{"compound": "α-quartz silica", "system": "complex of a hydrogen interstitial and a nitrogen dopant on an oxygen site, total spin moment of 1 μB in the -1 charge state and 0 μB in the -2 charge state, with a metastable structure in the -2 charge state", "method": "HSE06", "remark": "one charge is never the lowest (negative U); the pair isn't bound at some charges; such values missed their lab check", "energy released on relaxing charge state -1 from the equilibrium geometry of charge state -2 to its own [eV]": 2.37}
{"compound": "the reaction SiH3Cl* → SiH2Cl* + H* on Si-terminated C54-TiSi2(111) precovered with 4.4 CH3CH(CH3)O per nm²", "system": "1.36 nm² cell", "method": "rev-vdW-DF2", "remark": "this method missed its lab check on clean surfaces' barriers; the surface itself rearranges; the layer rearranges into a lower form than its reference; an adsorbed state may be short-lived; the layer has a lower arrangement that the search missed; counts from the reactant's rearranged layer; the top may be too high, as its layer is in a higher form than the reactant's; the search may have missed a lower arrangement of the layer", "activation energy (Ea) relative to the adsorbed reactant state [eV]": 0.49}
{"compound": "w-aluminum nitride", "system": "chromium dopant on an aluminum site, charge +2, spin 1/2, about Cs symmetry, nucleus: N with 1 Cr at 1.79 Å and 3 Al at 1.97 to 2.03 Å, 1.79 Å from the atom with the most spin", "method": "HSE06", "a_iso(¹⁴N) [MHz]": -5.07, "dipolar hyperfine coupling T of ¹⁴N (A∥ = A_iso + 2T) [MHz]": 2.29, "¹⁴N NQCC [MHz]": -0.86, "quadrupolar asymmetry parameter ηQ": 0.67, "N↑ − N↓ in the atom's Voronoi cell [electrons]": -0.036, "PAW-sphere s spin population of the atom [electrons]": -0.002}
{"compound": "amorphous indium zinc oxide with an atomic In:Zn ratio of 1:2", "system": "Zn atom (bonded to 5 O; 3.60 Å from the defect) at interstitial H (charge -1; as a hydroxyl; nearest metals Zn at 2.4 Å, Zn at 2.5 Å, In at 2.9 Å, Zn at 3.0 Å and In at 3.1 Å)", "method": "HSE06 on r²SCAN geometries", "remark": "such values missed their lab check; a learned potential made the glass; it may ionize in a larger cell; metals trap two of the electrons, and in HSE06 such forms are almost never as stable as charge +1; includes a lasting rearrangement of the glass", "nuclear quadrupole coupling constant C_Q of ⁶⁷Zn [MHz]": -14.8}
{"compound": "ordered Hf0.5Zr0.5O2", "space_group": "#7", "system": "titanium dopant on a hafnium site, overall spin moment 1 μB when the defect charge is -1, 2 μB when it is -2", "method": "HISS", "remark": "such values missed their lab check", "vertical optical ionization energy, electron to the conduction band, initial charge state -2 [eV]": 1.92}
{"compound": "the reaction SiCl4* → SiCl3* + Cl* on Si-terminated tetragonal WSi2(112) precovered with 7.2 N per nm²", "system": "1.24 nm² cell", "method": "rev-vdW-DF2", "remark": "the barrier may be too high, as the path starts above the reactants' lowest state; the saddle has no imaginary mode on a rigid slab; the surface itself rearranges; the layer rearranges into a higher form than its reference, and a lower one may exist", "Si-Cl bond length in the transition state (breaking bond) [Å]": 2.13, "Bader charge on the adsorbate in the transition state (net) [e]": -0.33, "ZPVE correction to the forward barrier height [eV]": -0.03}
{"compound": "amorphous InGaZnO4 generated with a cooling rate of 3 K/ps", "system": "In atom (neighbours O at 2.03, 2.10, 2.10, 2.29 and 2.36 Å; nearest metal Zn at 3.08 Å; 2.25 Å from the defect) at an O vacancy (charge +2; the missing O was bonded to 1 In and 1 Ga; nearest metals In at 2.3 Å, Zn at 2.9 Å, Ga at 3.1 Å, In at 3.2 Å and In at 3.3 Å)", "method": "LAK on r²SCAN geometries", "remark": "such values missed their lab check, which had only other elements; a learned potential made the glass; includes a lasting rearrangement of the glass", "C_Q (e²qQ/h) of ¹¹⁵In [MHz]": -341, "ηQ": 0.54}
{"compound": "NH2/H-terminated GaN(10-10) (one NH2 per surface Ga, one H per surface N)", "system": "reaction N-H* + WF6 → N-WF5* + HF (first ligand exchange), simulation box cross-sectional area: 0.99 nm2", "method": "r²SCAN+rVV10", "remark": "other bonds change too", "change in zero-point energy from the adsorbed initial state to the transition state [eV]": -0.14, "ZPE(TS) − ZPE(separated reactants) [eV]": -0.07, "zero-point contribution to the reaction energy, with reactants and products each at infinite separation [eV]": -0.07}
{"compound": "wurtzite zinc oxide", "space_group": "#186", "system": "ruthenium dopant on a zinc site, charge 0, spin 2, about Cs symmetry, nucleus: Ru with 4 O at 2.08 to 2.21 Å, part of the defect and with the most spin", "method": "r²SCAN on HSE06 geometries", "N↑ − N↓ in the atom's Voronoi cell [electrons]": 3.177}
{"compound": "amorphous In-Ga-Zn oxide (In:Ga:Zn = 1:3:2)", "system": "O atom (bonded to 1 In, 1 Ga and 1 Zn; to 1 In and 2 Ga without the defect; 3.28 Å from the defect) at interstitial H (charge -1; as a hydroxyl; nearest metals Ga at 2.4 Å, Ga at 2.7 Å, Ga at 2.7 Å, Zn at 2.7 Å and Zn at 2.7 Å)", "method": "HSE06 on r²SCAN geometries", "remark": "such values missed their lab check; a learned potential made the glass; metals trap two of the electrons, and in HSE06 such forms are almost never as stable as charge +1; includes a lasting rearrangement of the glass", "oxygen-17 quadrupolar coupling C_Q [MHz]": 4.17}
{"compound": "alpha-AlF3", "space_group": "R-3c", "system": "S on F's site", "method": "G₀W₀@r²SCAN + r²SCAN relaxation energies", "remark": "an unsure finite-size correction; the carriers may be the host's own; a charge may not be stable; the host's gap may be too narrow; not converged with the cell's size; not checked against measurements", "(+4/+3) charge transition level above the VBM [eV]": 2.57}
{"compound": "alpha-As2Te3", "space_group": "C2/m", "system": "Ba on As's site, on the 4i site with 3 Te neighbours at a mean 2.67 Å", "method": "r²SCAN+rVV10 with HSE06 band edges", "remark": "a lower state may be missing; a charge may not be stable; a further charge may be stable; this method missed its lab check", "highest stable charge state [e]": 1, "lower limit of the stable charge states [e]": -1}
{"compound": "amorphous In-Ga-Zn-O (In:Ga:Zn = 3:1:1)", "system": "O atom (bonded to 3 In and 1 Zn; 3.53 Å from the defect) at interstitial H (charge +1; as a hydroxyl; nearest metals In at 2.5 Å, Ga at 2.6 Å, Zn at 2.6 Å, In at 2.6 Å and In at 2.7 Å)", "method": "LAK on r²SCAN geometries", "remark": "such values missed their lab check; a learned potential made the glass", "oxygen-17 quadrupolar coupling C_Q [MHz]": -1.29}
{"compound": "SiO2 on the polar faces of GaN", "system": "Ga dangling bond (backed by three N) with added F (charge 0; at the interface at the Ga face (0001) of GaN; nearest its centre are F at 0.9 Å, Ga at 0.9 Å and N at 2.3 Å) in a stack", "method": "PBEsol on HSE06 geometries", "remark": "atoms' shifts narrowly missed their lab check; one small model of the interface", "defect-induced Ga 2p BE shift in the initial-state approximation (one atom, 0.9 Å from the defect center) [eV]": -0.07, "defect-induced N 1s BE shift in the initial-state approximation (one atom, 2.3 Å from the defect center) [eV]": 0.08, "defect-induced initial-state N 1s binding-energy shift averaged over 2 atoms 2.4 Å from the defect center [eV]": 0.11, "defect-induced O 1s BE shift in the initial-state approximation (one atom, 2.9 Å from the defect center) [eV]": -0.04, "defect-induced initial-state Ga 2p binding-energy shift averaged over 2 atoms 3.1 Å from the defect center [eV]": 0.01, "initial-state ΔBE(O 1s) due to the defect (single atom, lower ΔBE of 2 site types 3.1 Å from defect center) [eV]": -0.21}
{"compound": "a CuInP2S6-type monolayer of AgGaP2Se6", "system": "in a form with no polar shift, on the polar form's lattice", "method": "PBEsol", "remark": "not checked against measurements; it has no polar well", "relative energy with respect to the polar structure [meV per 10-atom cell]": 0.0}
{"compound": "single Cl-for-O substitution in amorphous-phase In2O3", "system": "at an O site with original In–O bond lengths of 2.05, 2.11, 2.20 and 2.23 Å", "method": "HISS", "remark": "a learned potential made the glass; not checked against measurements; one site in one model", "Fermi level, counted upwards from the conduction band minimum, at which the ion takes two electrons and parts into a neutral O vacancy and a distant ion (charge +1) [eV]": 0.35}
{"compound": "layered hexagonal AlN co-doped with 12.5 cat% Sr and 12.5 cat% Ti, held flat", "system": "unstressed, disorder represented by a single Al36Sr6Ti6N48 quasirandom cell", "method": "LDA", "remark": "not checked against measurements", "a-axis length [Å]": 3.459, "unit-cell edge c [Å]": 4.182}
{"compound": "SiH2Cl2 adsorbed on Ru/Si-terminated CsCl-type RuSi(110) precovered with 14.4 Si per nm²", "system": "slab area 0.97 × 10⁻¹⁴ cm² per cell", "method": "RPBE//rev-vdW-DF2", "remark": "the same calculation in rev-vdW-DF2 missed its lab check on clean surfaces; an adsorbed state may be short-lived; it may split as it lands; it binds differently on the clean surface", "adsorption energy relative to that on the clean surface (positive = destabilized) [eV]": 0.97}
{"compound": "cubic OsAl", "space_group": "#221", "system": "silver diffusion via vacancies, Os sublattice, paired with V_Os, rich limits at the elemental references or the onset of spontaneous vacancy formation, other compounds not considered", "method": "optB86b-vdW on r²SCAN geometries", "remark": "the same calculation in r2SCAN missed its lab check; an upper bound; diffusion in real samples may be far faster", "diffusion activation energy at the equilibrium vacancy concentration under Os-rich conditions [eV]": 4.08, "diffusion activation energy at the equilibrium vacancy concentration under Al-rich conditions [eV]": 3.34}
{"compound": "amorphous In-Ga-Zn-O (In:Ga:Zn = 2:3:1)", "system": "hydroxyl's O at interstitial H (charge -1; with two electrons trapped on metals)", "method": "LAK ΔSCF on r²SCAN geometries", "remark": "a learned potential made the glass; some sites may ionize in a larger cell; some sites aren't minima in HSE06; some sites include a lasting rearrangement of the glass; most sites are probably less stable than at charge +1", "site-to-site variation (1σ) in the O 1s core-level shift across 34 sites [eV]": 0.50}
{"compound": "near-interface interstitial H atom in the Al2O3-on-In0.5Ga0.5As(110) stack", "system": "0.3 Å into the amorphous Al2O3 from interface 2, the lower (110) face of In0.5Ga0.5As against Al2O3, bonded to 1 As at charge +1, bonded to 1 Al + 1 Ga at charge -1, Fermi level at the VBM of In0.5Ga0.5As, against H2 molecules", "method": "r²SCAN", "remark": "one site in one model; not checked against measurements", "defect formation energy E_f for q = +1 [eV]": -0.20}
{"compound": "amorphous Ga-Zn oxide (Ga:Zn = 2:1)", "system": "O atom (bonded to 2 Ga and 1 Zn at 1.81 to 1.94 Å), defect-free, quenched sample 5", "method": "r²SCAN", "remark": "such values missed their lab check; a learned potential made the glass", "oxygen-17 quadrupolar coupling C_Q [MHz]": 5.01, "ηQ": 0.75}
{"compound": "oxygen vacancy with 2 incorporated hydrogen atoms near the interface of amorphous ZrO2 on amorphous Al2O3", "system": "0.1 Å from interface 1 on the amorphous Al2O3 side", "method": "TASK", "remark": "one site in one model; one charge is only metastable; the glass itself may hold the carrier; the passivant doesn't stay bonded at the defect; the same calculation in HSE06 missed its lab check", "(+3/+2) charge transition level above the a-ZrO2 VBM [eV]": -0.65}
{"compound": "gas-phase [Co(tmeda)Cl2] + NH2 ⟶ [Co(CH3N(CH3)CH2CHN(CH3)CH3)Cl2] + NH3", "system": "tmeda: tetramethylethylenediamine", "method": "ωB97X-D3(BJ)", "distance between the newly bonded N and H atoms in the second product [Å]": 1.01, "second-product Mayer bond order for the newly created N–H bond": 1.00, "charge on the nitrogen centre in the second product by Hirshfeld partitioning [e]": -0.33}